## orthorhombic Cu2SiTe3 [Cmc2_1], temperature: 300
DFT-r2SCAN results
maximum directional lattice thermal conductivity at room temperature from the Boltzmann transport equation with r2SCAN: 6.99 W/mK
isotope-pure κ_ph at room temperature, averaged over directions (BTE, r2SCAN): 6.90 W/mK
four-phonon scattering fraction for heat-carrying modes at room temperature from the Boltzmann transport equation with r2SCAN: 14.4 %
Λ_50 at room temperature (phonon BTE, r2SCAN): 117.7 nm
lattice thermal conductivity along the a axis at room temperature from the Boltzmann transport equation with r2SCAN: 6.85 W/mK
lattice thermal conductivity along the b axis at room temperature (BTE, r2SCAN): 6.43 W/mK

## cubic La3Au3Bi4 [I-43d], temperature: 300
DFT-r2SCAN results
maximum directional lattice thermal conductivity at room temperature from the Boltzmann transport equation with r2SCAN: 1.32 W/mK
isotope-pure κ_ph at room temperature, averaged over directions (BTE, r2SCAN): 1.32 W/mK
four-phonon scattering fraction for heat-carrying modes at room temperature from the Boltzmann transport equation with r2SCAN: 4.9 %
Λ_50 at room temperature (phonon BTE, r2SCAN): 53.5 nm
lattice thermal conductivity along the a axis at room temperature from the Boltzmann transport equation with r2SCAN: 1.32 W/mK
lattice thermal conductivity along the b axis at room temperature (BTE, r2SCAN): 1.32 W/mK

## orthorhombic ScAsTe [Pnma]
DFT-r2SCAN results
maximum directional lattice thermal conductivity at room temperature from the Boltzmann transport equation with r2SCAN: 5.76 W/mK

## monoclinic ordered Cs2Hg1.5Zn1.5GeSe6 [C2/c]
DFT-r2SCAN results
maximum directional lattice thermal conductivity at room temperature from the Boltzmann transport equation with r2SCAN: 0.33 W/mK

## rhombohedral La2MgGeO6 [R-3], temperature: 300
DFT-r2SCAN results
maximum directional lattice thermal conductivity at room temperature from the Boltzmann transport equation with r2SCAN: 3.71 W/mK
isotope-pure κ_ph at room temperature, averaged over directions (BTE, r2SCAN): 3.06 W/mK
four-phonon scattering fraction for heat-carrying modes at room temperature from the Boltzmann transport equation with r2SCAN: 16.8 %
Λ_50 at room temperature (phonon BTE, r2SCAN): 5.7 nm
lattice thermal conductivity along the a axis at room temperature from the Boltzmann transport equation with r2SCAN: 2.69 W/mK
lattice thermal conductivity along the b axis at room temperature (BTE, r2SCAN): 2.69 W/mK

## orthorhombic AuGaSe2 [Ibam], temperature: 300
r2SCAN+rVV10 results
maximum directional lattice thermal conductivity at room temperature from the Boltzmann transport equation with r2SCAN: 6.08 W/mK
isotope-pure κ_ph at room temperature, averaged over directions (BTE, r2SCAN): 4.14 W/mK
four-phonon scattering fraction for heat-carrying modes at room temperature from the Boltzmann transport equation with r2SCAN: 19.5 %
Λ_50 at room temperature (phonon BTE, r2SCAN): 29.0 nm
lattice thermal conductivity along the a axis at room temperature from the Boltzmann transport equation with r2SCAN: 5.06 W/mK
lattice thermal conductivity along the b axis at room temperature (BTE, r2SCAN): 1.06 W/mK

## orthorhombic Cs2NaInAs2 [Ibam], temperature: 300
r2SCAN+rVV10 results
maximum directional lattice thermal conductivity at room temperature from the Boltzmann transport equation with r2SCAN: 1.91 W/mK
isotope-pure κ_ph at room temperature, averaged over directions (BTE, r2SCAN): 1.35 W/mK
four-phonon scattering fraction for heat-carrying modes at room temperature from the Boltzmann transport equation with r2SCAN: 10.1 %
Λ_50 at room temperature (phonon BTE, r2SCAN): 24.9 nm
lattice thermal conductivity along the a axis at room temperature from the Boltzmann transport equation with r2SCAN: 1.39 W/mK
lattice thermal conductivity along the b axis at room temperature (BTE, r2SCAN): 0.75 W/mK

## cubic LaAcAl2O6 [Fm-3m], temperature: 300
DFT-r2SCAN results
maximum directional lattice thermal conductivity at room temperature from the Boltzmann transport equation with r2SCAN: 9.02 W/mK
isotope-pure κ_ph at room temperature, averaged over directions (BTE, r2SCAN): 9.03 W/mK
four-phonon scattering fraction for heat-carrying modes at room temperature from the Boltzmann transport equation with r2SCAN: 14.0 %
Λ_50 at room temperature (phonon BTE, r2SCAN): 4.5 nm
lattice thermal conductivity along the a axis at room temperature from the Boltzmann transport equation with r2SCAN: 9.02 W/mK
lattice thermal conductivity along the b axis at room temperature (BTE, r2SCAN): 9.02 W/mK